Computed values

SOGGA11 gives tetragonal TiScS (space group P4/nmm) a calculated energy gap of 0.00 eV.
DSH predicts that rhombohedral TaLaBa2Se6 (space group R-3) has a calculated energy gap of 1.54 eV.
M06-2X predicts that tetragonal ordered Ga0.8Al0.2P (space group I-4) has a calculated energy gap of 4.34 eV.
PBEsol+DMFT gives WRu2Ni (space group P4/mmm) a calculated energy gap of 0.00 eV.